Simulation summary

[DFT-PBEsol] TaNbO₅ [Pm], -1% uniaxial deformation along [001]: m_h* (harmonic average over directions) = 1.855 m₀
[DFT-PBEsol] Mg₂Zn₃O₅ [R3m]: m_h* (harmonic average over directions) = 0.716 m₀